First-principles data

| Formula | Space group | System | Theory | Remark | Result | experiment |
|---|---|---|---|---|---|---|
| orthorhombic lanthanum tantalate | - | - | r²SCAN+rVV10 | doubtful | hole mass (harmonic mean over directions) 2.708 m_e | - |
| SnBrI | - | atomically thin sheet, on the lattice of PbBrI | DFT (r2SCAN) | doubtful | hole mass (harmonic mean over directions) 1.818 m_e | - |
| ScB₅N₆ | P6̄2m | on the lattice of AlB5N6 | DFT (LDA) | doubtful | hole mass (harmonic mean over directions) 1.683 m_e | - |
| Al₇As₄Sb₃ | R3m | - | revTPSS | - | hole mass (harmonic mean over directions) 0.279 m_e | - |
| TeGeO₄ | Cmmm | - | LDA+U | - | hole mass (harmonic mean over directions) 0.552 m_e | - |
| Ga₂InSc₂N₅ | Immm | on the lattice of Sc2InAl2N5 | DFT (r2SCAN) | - | hole mass (harmonic mean over directions) 0.485 m_e | - |
| zincblende boron antimonide | - | - | DFT (r2SCAN) | - | hole mass (harmonic mean over directions) 0.194 m_e | - |
| AlSc₂Y₃N₆ | Cm | - | DFT (r2SCAN) | - | hole mass (harmonic mean over directions) 0.464 m_e | - |
| tetragonal yttrium oxychloride | - | - | DFT-PBEsol | - | hole mass (harmonic mean over directions) 0.930 m_e | - |
| HgPbSSe | R3m | - | DFT-PBE | - | hole mass (harmonic mean over directions) 0.562 m_e; elastic constant C11 45.10 GPa; elastic constant C12 32.16 GPa; elastic constant C13 21.09 GPa; elastic constant C33 34.50 GPa | - |
| AuAsF₄ | Cmmm | - | DFT-PBE | doubtful | hole mass (harmonic mean over directions) 0.906 m_e | - |
| GeSiO₄ | P321 | +2% biaxial strain in the (0001) plane, other dimensions held | DFT-PBEsol | doubtful | hole mass (harmonic mean over directions) 2.193 m_e | - |
| TiSnBa₂O₆ | P4mm | +1.5% shear strain between [001] and [100] | GLLB-SC | doubtful | hole mass (harmonic mean over directions) 1.347 m_e | - |
| AsSbCl3I3 | P3 | - | PBE+D3(BJ) | doubtful | hole mass (harmonic mean over directions) 1.623 m_e | - |
| Bi3SbTe6 | - | sheet, -3% biaxial strain in its plane | PBE+D3(BJ) | - | hole mass (harmonic mean over directions) 0.258 m_e; energy relative to the unstrained cell 15.67 meV/atom; mean in-plane stress, positive in tension -2.697 N/m | - |
| Al₂Ga₂CdMgO₈ | Imm2 | -2% uniaxial strain along [100] | DFT-PBEsol | - | hole mass (harmonic mean over directions) 1.258 m_e; energy relative to the unstrained cell 2.914 meV/atom; uniaxial stress, positive in tension -4.277 GPa | - |
| Zr₂PbBaO₆ | Amm2 | -3% biaxial strain in the (100) plane, other dimensions held | GLLB-SC | doubtful | hole mass (harmonic mean over directions) 1.088 m_e | - |
| Hf₂GeSiO₈ | P4̄m2 | - | DFT-PBEsol | doubtful | hole mass (harmonic mean over directions) 2.507 m_e | - |
| TiRbCsBr₃I₃ | C2 | - | DFT-PBEsol | - | hole mass (harmonic mean over directions) 0.648 m_e | - |
| Sc5GaN6 | C2/m | +3% shear strain between [001] and [010] | DFT-PBE | doubtful: the gap is so narrow that the bands may be inverted | hole mass (harmonic mean over directions) 0.364 m_e | - |
| α-sodium hydroxide | - | - | DFT-PBE | doubtful | hole mass (harmonic mean over directions) 1.424 m_e | - |
| Sn₃HfO₈ | P2/m | - | DFT-PBEsol | - | hole mass (harmonic mean over directions) 1.515 m_e | - |
| Cu₂CsCl₃ | Cmcm | - | DFT-PBEsol | - | hole mass (harmonic mean over directions) 3.079 m_e | - |
| fluorite titania | - | - | PBE+rVV10L | - | hole mass (harmonic mean over directions) 0.572 m_e | TiO2 (anatase, I41/amd): hole mass = 0.8 m_e |
| MgCd2Zn2S5 | R3m | at 6 GPa | WC | - | hole mass (harmonic mean over directions) 0.475 m_e | - |
| LaSb3O9 | C2221 | - | DFT (r2SCAN) | doubtful | hole mass (harmonic mean over directions) 3.973 m_e | - |
| corundum-type indium(III) oxide | R3̄c | - | DFT-PBEsol | doubtful | hole mass (harmonic mean over directions) 1.596 m_e | - |
| Cd6Hg2MgZnTe10 | Pm | - | DFT-PBE | doubtful: the gap is so narrow that the bands may be inverted | hole mass (harmonic mean over directions) 0.086 m_e | - |
| CuNa₃I₄ | P4̄3m | - | DFT-PBE | doubtful | hole mass (harmonic mean over directions) 2.393 m_e | - |
| Mo₂S₃Se | P3m1 | -2% uniaxial strain along [0001] | vdW-DF-cx | - | hole mass (harmonic mean over directions) 0.729 m_e; energy relative to the unstrained cell 1.450 meV/atom; uniaxial stress, positive in tension -1.359 GPa | - |
| WTeO₆ | P4cc | - | DFT (r2SCAN) | doubtful | hole mass (harmonic mean over directions) 1.670 m_e | - |
| AlGa₂Sc₃N₆ | P3m1 | +3% biaxial strain in the (0001) plane | DFT-PBE | doubtful | hole mass (harmonic mean over directions) 2.171 m_e | - |